LDA gives KCoO2 [No. 129] (remark: not the ground state) a net moment of 1.00 μB per atom.

r2SCAN gives HfNb5Pd2 [No. 71] (+2% biaxial strain in the (100) plane) (remark: without LO-TO splitting) a top optical phonon of 215 cm⁻¹.

rev-vdW-DF2 gives LaNiSi [No. 109] a density of states within about 0.2 eV of the Fermi level of 0.760 states/eV per atom.

r2SCAN+D3(BJ) gives Cl3F [Cmc21] a volume of 24.1 Å³ per atom.

rVV10 predicts that BiSbAlS4I [No. 8] has a hole mass (harmonic mean over directions) of 0.791 m_e, a shear modulus (Hill average) of 18.55 GPa, a Young's modulus (Hill average) of 46.38 GPa and a Poisson's ratio (Hill average) of 0.250.

PBEsol+SOC predicts that V2Fe [Fmmm] has a net moment of 0.32 μB per atom.

PET-OMat-S (machine-learned potential) predicts that AgTlTe [No. 63] (remark: doubtful: it relaxed to a cell whose proportions differ from the given one's by over 8%) has an energy relative to the Pnma structure of 13.83 meV/atom.

PBEsol gives KLiCdTe2 [P3m1] a hole mass (harmonic mean over directions) of 0.385 m_e, a shear modulus (Hill average) of 12.86 GPa, a Young's modulus (Hill average) of 32.66 GPa, an elastic constant C11 of 46.21 GPa and an elastic constant C12 of 17.93 GPa.

PBEsol gives ZnCN2 [R-3m] (remark: doubtful) a hole mass (harmonic mean over directions) of 0.864 m_e.

r2SCAN predicts that ordered Ba0.5Ca0.5CuGa [No. 164] has a volume of 23.1 Å³ per atom.

non-SCC DFTB (tight binding) predicts that beta-cristobalite silica [No. 122] (+2% uniaxial strain along [110], other dimensions held) has an energy relative to the unstrained cell of 0.985 meV/atom and a uniaxial stress, positive in tension of 1.119 GPa.

PBEsol gives NbCo5 [No. 189] a volume of 11.2 Å³ per atom.

r2SCAN predicts that ScPtPdZn [No. 119] has a lowest optical phonon at the zone centre (negative if imaginary) of 100.8 cm⁻¹.

r2SCAN predicts that Sn3Ge8Si [No. 156] (+2.25% shear strain between [11-20] and [0001]) has a mean distance to the nearest neighbour of 2.496 Å, a shortest distance from Sn to its first shell of neighbours of 2.582 Å and a longest distance from Sn to its first shell of neighbours of 2.662 Å.

HSE06 gives PbBi2TiO6 [No. 146] (on the lattice of PbBi2ZrO6) a computed band gap of 3.27 eV.

AM05 gives triclinic copper tungstate [No. 2] (remark: not the ground state; doubtful: the run may have ended in a false, metastable or unconverged electronic or spin state) a net moment of 0.00 μB per atom.

r2SCAN predicts that strontium titanate [No. 11] has a lowest optical phonon at the zone centre (negative if imaginary) of 62.66 cm⁻¹, a mean electronic relative permittivity of 3.350 and a long-wavelength refractive index (mean over directions) of 1.830. In experiments on SrTiO3 (Pm-3m), the electronic permittivity is 6.1 (from refractive index squared). In experiments on SrTiO3 (cubic perovskite, Pm-3m), the refractive index is 2.38 (single crystal, n0).

SevenNet-0 (machine-learned potential) gives AgRu7 [No. 123] an energy of formation of 0.17 eV per atom.

PBEsol gives Ni3CuAl2 [No. 156] an elastic constant C13 of 99.90 GPa, an elastic constant C33 of 290.0 GPa, an elastic constant C44 of 51.79 GPa, a largest spin moment on one atom of 0.213 μB, a Poisson's ratio (Hill average) of 0.335 and a longitudinal speed of sound in a polycrystal of 5.788 km/s.

r2SCAN gives ordered MgSiP0.5Sb1.5 [No. 5] an energy of formation of -0.20 eV per atom.

r2SCAN gives ScTiIr2 [No. 65] a density of states within about 0.2 eV of the Fermi level of 0.546 states/eV per atom, a mean Fermi velocity of 4.720 10⁵ m/s, a Drude plasma energy (mean over directions) of 5.019 eV and a resistivity times mean free path, ρλ (mean over directions) of 10.81 10⁻¹⁶ Ω m².

DD-r2SCANH predicts that ilmenite-type zinc metasilicate has a computed band gap of 7.29 eV.

HISS predicts that TaTiSiC3 [No. 156] has a computed band gap of 0.00 eV.

PET-OMAD-S (machine-learned potential) gives silicon carbide [No. 156] (-3% uniaxial strain along [11-20]) a lowest optical phonon at the zone centre (negative if imaginary) of 158.2 cm⁻¹.